Computed values

| crystal | symmetry | system | functional | remark | result |
|---|---|---|---|---|---|
| β-Si$_3$N$_4$ (0001) surface without adsorbates | - | Cl atom (bonded to Si, and to Si of the surface; Cl-Si 2.28 Å, Cl-surface Si 2.28 Å) of intact adsorbed SiCl4, 0.67 nm⁻² coverage | HSE06 ΔSCF on r2SCAN+rVV10 geometries | its lab check passed, but had no case like this; the surface is metastable, as it has a lower form; at best metastable, as a reacted form is lower | binding energy E$_b$ of the chlorine 2p3/2 level with respect to the vacuum level of the surface without adsorbates (calibrated to one measured line) 206.13 eV |
| antiparallel bilayer of H-MoTe2 sliding from AbA BaB to AbA CbC stacking | - | stacking notation starts at the bottom, capitals mark anions | optB86b-vdW | not checked against measurements; sensitive to the choice of valence shells | interlayer binding energy E$_b$ (AbA BaB stacking) 25.99 meV/Å^2; activation barrier E$_a$ for lateral sliding from the AbA BaB stacking order 46.58 meV per unit cell; interlayer slip barrier per unit area from the AbA BaB-stacked structure 4.345 meV/Å^2; sliding energy barrier from AbA CbC stacking 3.12 meV per unit cell; peak shear stress τ$_{peak}$ for interlayer slip from AbA BaB stacking 810 MPa |
| pair of neutral N and Au atoms in vacuum | - | lowest electronic state found, classical scattering, repulsive part of the potential, N projectile on a stationary Au target, lab-frame energy | scalar-relativistic r2SCAN | not checked against measurements | nuclear stopping cross-section S$_n$(E) at E = 107 eV 37.6 eV Å²; nuclear stopping cross-section S$_n$(E) at E = 321 eV 69.4 eV Å²; nuclear stopping cross-section S$_n$(E) at E = 1071 eV 121 eV Å²; nuclear stopping cross-section S$_n$(E) at E = 3213 eV 173 eV Å² |
| gaseous MoF4Cl | - | name: chlorotetrafluoromolybdenum | ωB97M-V//ωB97X-D3(BJ) | - | Mo 4d character of the orbital vacated on vertical ionization 60 %; F 2p character of the orbital vacated on vertical ionization 22 %; Cl 3p character of the orbital vacated on vertical ionization 13 %; hole-orbital weight outside the occupied free-atom shells (vertical ionization) 5 %; rms radius of the hole orbital for vertical ionization 1.4 angstrom |
| activated complex in the gas-phase protolytic reaction between GeCl$_4$ and CH$_3$OH that yields GeCl$_3$OCH$_3$ and HCl | - | S = 0 pathway | ωB97X-D3(BJ) | - | breaking germanium–chlorine bond distance 2.73 angstrom; Mayer bond order (MBO) of the Ge–Cl bond being broken 0.43; breaking hydrogen–oxygen bond distance 1.13 angstrom; Mayer bond order (MBO) of the H–O bond being broken 0.53; forming Ge–O bond length 1.87 angstrom; BO_Mayer(Ge–O) of the forming bond 0.74 |
| CN$_4$Si$_2$ | Aea2, #41 | As-on-C substitution (As$_{C}$), for atomic reservoirs at Δμ(As) = 0 eV and Δμ(C) = 0 eV, zero being the pure element | r2SCAN with HSE06 band edges | the host itself is unstable; the chemical potentials are unsure; not converged with the cell's size; not checked against measurements | defect formation energy at the valence band maximum (q = +1) 2.54 eV; defect formation energy at the valence band maximum (q = -1) 4.98 eV; defect formation enthalpy with the Fermi energy at midgap 2.10 eV |
| HfO$_2$ | Pca2$_1$, #29 | Cr interstitial (Cr$_{i}$), lowest-energy structure on the migration pathway | r²SCAN | the supercell may bias an open shell's anisotropy; not checked against measurements | P$_{min}$ (q = +3, E$_F$ at VBM), lowest principal value of the elastic dipole tensor P$_{ij}$ (P > 0 for expansion) 15.7 eV; elastic dipole P$_{mid}$ (intermediate eigenvalue, positive for outward expansion of the crystal), charge +3, E$_F$ = VBM 21.0 eV; largest principal elastic dipole component, q = +3, Fermi level referenced to and set at the VBM (positive sign for lattice dilation) 42.7 eV |
| aqueous conversion of [RuOF5]⁻ (octahedral, singlet) to [RuOF5]⁻ (octahedral, triplet) | - | - | LC-ωPBE-D3(BJ)/SMD//B3LYP-D4 with no outer waters | not checked against measurements; a closed shell was kept, though an open one is lower | standard Gibbs energy change at 25 °C -3.9 kJ mol⁻¹ |
| methyl-functionalized amorphous SiO$_2$ (model of SiOCH) with 2.8 Si-CH$_3$/nm² and 1.4 OH/nm² | - | reaction [C2H3O2]* + Ru(EtCp)(NC4H4) → EtCp* + [C2H3O2]Ru(NC4H4) (Ru(EtCp)(NC4H4) = (ethylcyclopentadienyl)(pyrrolyl)ruthenium) at a full inhibitor layer of acetic acid (bound by AcOH + OH* → C2H3O2* + H2O; 0.7 per nm²), surface cell area 1.45 nm² | r2SCAN+rVV10 | not checked against measurements; one patch of a glass that a learned potential made; the by-product is still bonded; the slab may have a lower form | energy of the byproduct-bound intermediate relative to the separated reactants 2.14 eV |
| dissociative ionization of gaseous Ge$_2$H$_6$ into GeH$_2$(GeH$_3$) + H⁺ + 2 e⁻ by electron impact | - | - | CCSD(T)//ωB97X-D3(BJ) | not checked against measurements | E$_{th}$ (thermochemical, 0 K) 17.11 eV |
| charge-compensated wurtzite Al$_{0.83}$Sc$_{0.17}$N with 2.08% of the cation sites and 2.08% of the N sites vacant | - | fully relaxed Al$_{39}$Sc$_8$N$_{47}$ supercell, one special quasi-random structure | r2SCAN+rVV10 | - | a-axis length 3.185 angstrom; unit-cell edge c 4.995 angstrom |
| gas-phase dissociative electron attachment e⁻ + tBuSH → StBu⁻ + H | - | parent molecule: tert-butanethiol | B2GP-PLYP-D3(BJ)//ωB97X-D3(BJ) | not checked against measurements | E$_{th}$ (thermochemical, 0 K) 1.65 eV |
| N dangling bond (backed by three Ga) with O in place of the N near the interface of Al2O3 on Al0.25Ga0.75N(0001) | - | at a depth of 1.2 Å in Al$_{0.25}$Ga$_{0.75}$N, measured from interface 2 between its N face (000$\bar{1}$) and Al$_2$O$_3$ | HISS | one site in one model; not checked against measurements | passivation reaction energy (negative if exothermic) exchanging atoms with O2 molecules and N2 molecules (Fermi level at mid-gap of Al0.25Ga0.75N) -4.17 eV |
| (100) HfF$_4$ | - | reaction Hf(CH3)2* + 2 F* → Hf vacancy + HfF2(CH3)2(g) at a top Hf atom (originally bonded to 6 F), 1.52 nm² supercell | rev-vdW-DF2//r2SCAN+rVV10 | not checked against measurements | desorption energy of the volatile etch product 2.41 eV |
| aqueous [Hf(HPO4)(OH)3(H2O)2]⁻ | - | distorted octahedral, singlet, ligand bound by 1 phosphoryl O, protonated at phosphoryl O; ligand, in any protonation state: phosphate | ωB97M-V/SMD//B3LYP-D4 with no outer waters | - | E$_{HOMO}$ -9.945 eV; lowest virtual orbital energy ε$_L$ (possibly a diffuse state) 0.719 eV; solvation energy from a continuum solvent model -349.9 kJ mol⁻¹; magnitude of the dipole moment with the center of mass as origin 10.07 D |
| reaction cod* → cyclo[CCH2CH2CHCHCH2CH2CH]* + H* on Ir(111) | - | cod: 1,5-cyclooctadiene | optB88-vdW//rev-vdW-DF2 | the same calculation in rev-vdW-DF2 missed its lab check | intrinsic activation energy of the surface step, from the adsorbed reactant 0.25 eV; apparent activation energy relative to the gas-phase reactant -1.71 eV |
| gas-phase dissociative ionization e⁻ + MoCpCl(CO)2 → MoCp(CO)2⁺ + Cl + 2 e⁻ | - | - | ωB97M-V//ωB97X-D3(BJ) | not checked against measurements; a ground state's spin is unsure | E$_{th}$ (thermochemical, 0 K) 10.74 eV |
| amorphous InGaZnO4 (cooled at 3 K/ps) | - | O atom (bonded to 1 In and 1 Ga; to 1 In, 1 Ga and 1 Zn without the defect; 2.99 Å from the defect) at an O vacancy holding two H (charge 0; as two H on metals; the missing O was bonded to 2 In and 1 Zn; nearest metals In at 2.0 Å, In at 2.1 Å, Zn at 2.2 Å, Ga at 2.9 Å and Zn at 3.3 Å) | r²SCAN | such values missed their lab check; a learned potential made the glass | ¹⁷O quadrupolar coupling constant C_Q 5.15 MHz; electric-field-gradient (EFG) asymmetry η 0.37 |
| one H atom captured in an O vacancy in a-InGaZnO_x (In:Ga:Zn = 1:1:2) | - | - | HISS | a learned potential made the glass; not checked against measurements | spread (1σ) over sites in the reaction energy per H of H$_2$ gas filling the vacancy, with charge 0 empty and +1 filled and the Fermi energy at the CBM 0.37 eV; spread (1σ) over sites in the reaction energy per H of H$_2$ gas filling the vacancy, with charge +2 empty and +1 filled and the Fermi energy at the CBM 0.52 eV |
| 4H-CSi | - | Sb-on-Si substitution (Sb$_{Si}$), 4H, hexagonal silicon site, +1 charge state, defect density 1e20 cm⁻³, electron-phonon scattering neglected | HSE06 (partly with r2SCAN force constants) + T-matrix and Boltzmann transport | the same calculation in r2SCAN missed its lab check on dopants that give free carriers; the defect's scattering is probably a little low; from a small supercell, whose images affect the defect strongly | κ$_{lat}$ perpendicular to c at 300 K 182 W/mK; lattice contribution to the thermal conductivity in the c direction at 300 K 159 W/mK |
| fluorinated β-Ga$_2$O$_3$ (010) surface with an F coverage of 11.6 nm⁻² | - | ligand transfer F* + AlCl3 → Cl* + AlFCl2, which hands Cl to a top Ga atom (originally bonded to 3 F and 2 O), 1.37 nm² supercell | transition-state theory on rev-vdW-DF2//r2SCAN+rVV10 | r2SCAN+rVV10 missed its lab check on barriers; a higher saddle may lie on the way; the products lie above the transition state; the surface is metastable, as it has a lower form | log10 of the rate constant (s⁻¹) from the adsorbed state at 150 °C 3.4; log10 of the rate constant (s⁻¹) from the adsorbed state at 250 °C 5.2; log10 of the rate constant (s⁻¹) from the adsorbed state at 350 °C 6.4 |
| Rh | Fm-3m | randomly placed interstitial N atoms, 5.8 per 100 lattice sites | GGA-PBEsol | - | mass per unit volume 12.4 g/cm³; volume change relative to the perfect crystal with the same number of lattice sites (uncertainty at least 0.5 percentage points) 3.6 % |
| the gas-phase dissociative ionization e⁻ + Rh(hfac)(cod) → Rh(cod) + hfac⁺ (rearranged) + 2 e⁻ | - | cod: 1,5-cyclooctadiene, hfac: hexafluoroacetylacetonato | ωB97M-V//ωB97X-D3(BJ) | not checked against measurements | E$_{th}$ (thermochemical, 0 K) 14.68 eV |
| Zn/Hf co-substituted wurtzite GaN with cation-site fractions of 16.7% Zn and 16.7% Hf | - | (0001)-oriented film at 0% biaxial strain, single Ga$_{32}$Zn$_8$Hf$_8$N$_{48}$ special quasirandom structure, monodomain | DFT-LDA | not checked against measurements | elastic constant C$_{11}$ 301 GPa; elastic constant C$_{12}$ 141 GPa; elastic constant C$_{13}$ 121 GPa; elastic constant C$_{33}$ 274 GPa; elastic constant C$_{44}$ 76 GPa |